Simulation summary

| formula | space group | system | functional | result |
|---|---|---|---|---|
| Lu2Au2Sn | P42/mnm | - | HISS | calculated bandgap 0.0 eV |
| CaPdO3 | P6322 | neutral Ca interstitial, 30-atom cell | HSE06 | calculated largest Eg near the Fermi energy 1.461 eV; calculated energy gap between occupied and unoccupied states 0.000 eV; cell spin magnetic moment 2 μ_B; maximum local spin moment 0.419 μ_B |
| Al5AgSe8 | No. 111 | - | HSE06 | calculated bandgap 2.1 eV |
| Mo4WS4Se6 | - | Te(Se) (site 1 of 6) in a sheet, sublattice concentration 1/12 | MACE-MPA-0 (machine-learned potential) | energy of substitution 0.6 eV |